Calculated properties

Cu2BeBr4 (copper beryllium bromide) in I-42m by r2SCAN -> volume 23.8 Å^3/atom